Crystal, Case, Method, Remark, Result
amorphous Al2O3 bearing 7.2 fluorine atoms per square nanometer, "O atom (bonded to H and O, and to Al of the surface) of intact adsorbed H2O2, at a coverage of 0.90/nm²", r²SCAN ΔSCF on r²SCAN+rVV10 geometries, "its lab check passed, but had no case like this; one small patch, and a learned potential made the glass; the surface is metastable, as it has a lower form; a bond of the surface opens; less sure, as electrons probably drifted into a level that the hole pulls down", binding energy E_b of the oxygen 1s level with respect to the vacuum level of the surface without adsorbates (calibrated to one measured line) 542.34 eV; binding energy offset of the oxygen 1s photoemission peak from the substrate's own peak 4.62 eV; final-state (screening) contribution to the O 1s binding energy shift from the substrate line 1.24 eV
α-cristobalite SiO2(101) with 4.9 Q³ silanols/nm², "surface O atom (bonded to Si, and to Si of the adsorbate; 0.1 Å above the adsorbate-free surface's top heavy atom) beside the adsorbed product of the step O-SiHCl2* + NH3 → O-SiHCl(NH2)* + HCl (earlier: SiHCl3 binds at O-H and loses Cl as HCl), at a coverage of 0.61/nm²", HSE06 ΔSCF on r²SCAN+rVV10 geometries, "its lab check passed, but had no case like this; the product may have lower forms", binding energy E_b of the oxygen 1s level with respect to the vacuum level of the surface without adsorbates (calibrated to one measured line) 538.21 eV; binding energy offset of the oxygen 1s photoemission peak from the substrate's own peak 0.26 eV
clean anatase TiO2(101) surface, "O atom (bonded to H and C, and to Ti of the surface; donating an H bond to O) of intact adsorbed acetylacetone (enol), at a coverage of 0.86/nm²", PBEsol ΔSCF on r²SCAN+rVV10 geometries, -, binding energy E_b of the oxygen 1s level with respect to the vacuum level of the surface without adsorbates (calibrated to one measured line) 539.20 eV; binding energy offset of the oxygen 1s photoemission peak from the substrate's own peak 3.53 eV
bare zinc-blende ZnS(110), "O atom (bonded to H and C, and to Zn of the surface; donating an H bond to S) of intact adsorbed MeOH, coverage 0.82 per nm²", HSE06 ΔSCF on r²SCAN+rVV10 geometries, "its lab check passed, but had no case like this", binding energy E_b of the oxygen 1s level with respect to the vacuum level of the surface without adsorbates (calibrated to one measured line) 538.84 eV
bare m-ZrO2(-111) surface, "surface O atom (bonded to 2 Zr, and to B of the adsorbate; level with the adsorbate-free surface's top heavy atom) beside intact adsorbed BF3, at a coverage of 0.75/nm²", HSE06 ΔSCF on r²SCAN+rVV10 geometries, "its lab check passed, but had no case like this", binding energy E_b of the oxygen 1s level with respect to the vacuum level of the surface without adsorbates (calibrated to one measured line) 535.87 eV; binding energy offset of the oxygen 1s photoemission peak from the substrate's own peak 0.70 eV
hydroxylated wz-ZnO(0001) (5.6 μ-OH nm⁻²), "surface O atom (bonded to H and Zn, and to Al of the adsorbate; donating an H bond to O; 0.7 Å above the adsorbate-free surface's top heavy atom) beside reacted AlMe3 (split into C2H6Al (on O) and CH3 (on Zn)), at a coverage of 0.92/nm²", PBEsol ΔSCF on r²SCAN+rVV10 geometries, "its lab check passed, but had no case like this; the slab has an unscreened polarization field; the slab's own field lowers the top's lines by roughly 0.2 eV against the substrate's; other products may be lower", binding energy E_b of the oxygen 1s level with respect to the vacuum level of the surface without adsorbates (calibrated to one measured line) 534.58 eV; binding energy offset of the oxygen 1s photoemission peak from the substrate's own peak 1.05 eV
hydroxylated (-111) surface of monoclinic HfO2 with 2.3 terminal and 2.3 bridging OH groups per nm², "surface O atom (bonded to H and Hf; 0.4 Å above the adsorbate-free surface's top heavy atom) beside intact adsorbed Ti(OMe)4, at a coverage of 0.76/nm²", HSE06 ΔSCF on r²SCAN+rVV10 geometries, "its lab check passed, but had no case like this; a bond of the surface opens", binding energy E_b of the oxygen 1s level with respect to the vacuum level of the surface without adsorbates (calibrated to one measured line) 535.59 eV; binding energy offset of the oxygen 1s photoemission peak from the substrate's own peak 0.39 eV
bare Ru(0001) surface, "O atom (bonded to C and Hf, and to Ru of the surface; one of 3 alike) of intact adsorbed Hf(OEt)4, at a coverage of 0.63/nm²", r²SCAN ΔSCF on r²SCAN+rVV10 geometries, "its lab check passed, but had no case like this", "E_B(O 1s) (E_F = 0, calibrated to one experimental line) 530.98 eV"
hydroxylated hexagonal La2O3(0001) (10.0 OH/nm²), "O atom (in C5H7O2; bonded to C, and to La of the surface) of reacted acetylacetone (enol) (split into C5H7O2 (on La) and H (on O)), at a coverage of 0.83/nm²", HSE06 ΔSCF on r²SCAN+rVV10 geometries, "its lab check passed, but had no case like this; one of several forms of this termination; the surface is metastable, as it has a lower form; other products may be lower; a little less sure, as it converged slowly", binding energy E_b of the oxygen 1s level with respect to the vacuum level of the surface without adsorbates (calibrated to one measured line) 535.04 eV
"bixbyite-phase Y2O3(111) after hydroxylation, with 3.1 OH/nm² in bridging positions", "surface O atom (bonded to Y, and to Ti of the adsorbate; 0.7 Å above the adsorbate-free surface's top heavy atom) beside the adsorbed product of the step O-H* + Ti(NMe2)4 → O-Ti(NMe2)3* + HNMe2, at a coverage of 0.52/nm²", HSE06 ΔSCF on r²SCAN+rVV10 geometries, "its lab check passed, but had no case like this; the product may have lower forms", binding energy E_b of the oxygen 1s level with respect to the vacuum level of the surface without adsorbates (calibrated to one measured line) 534.03 eV; binding energy offset of the oxygen 1s photoemission peak from the substrate's own peak 1.22 eV
adsorbate-free Ge(100) with buckled Ge-Ge dimers in a p(2×2) arrangement, "O atom (bonded to C and Si, and to Ge of the surface) of intact adsorbed Si(OEt)4, at a coverage of 0.78/nm²", PBEsol ΔSCF on r²SCAN+rVV10 geometries, "its lab check passed, but had no case like this", binding energy E_b of the oxygen 1s level with respect to the vacuum level of the surface without adsorbates (calibrated to one measured line) 537.92 eV
fluorinated (111) surface of cubic bixbyite In2O3 with 3.4 bridging F atoms per nm², "surface O atom (bonded to H and 3 In; 0.7 Å below the adsorbate-free surface's top heavy atom) beside reacted HCl (split into Cl (on In) and H (on O)), at a coverage of 0.56/nm²", r²SCAN ΔSCF on r²SCAN+rVV10 geometries, "its lab check passed, but had no case like this; other products may be lower", "binding energy E_b of the oxygen 1s level with respect to the vacuum level of the surface without adsorbates (calibrated to one measured line) 538.18 eV; binding energy offset of the oxygen 1s photoemission peak from the substrate's own peak 2.79 eV; O 1s XPS shift due to initial-state effects, measured from the substrate's own peak 1.80 eV; final-state (screening) contribution to the O 1s binding energy shift from the substrate line 0.99 eV"
β-Si3N4 (0001) with surface densities of 6.0 nm⁻² for OH and 6.0 nm⁻² for NH, "surface O atom (bonded to H and Si, and to Al of the adsorbate; donating an H bond to N; 0.1 Å below the adsorbate-free surface's top heavy atom) beside intact adsorbed AlMe2(OiPr), at a coverage of 0.67/nm²", r²SCAN ΔSCF on r²SCAN+rVV10 geometries, "its lab check passed, but had no case like this; the surface is metastable, as it has a lower form", binding energy E_b of the oxygen 1s level with respect to the vacuum level of the surface without adsorbates (calibrated to one measured line) 538.35 eV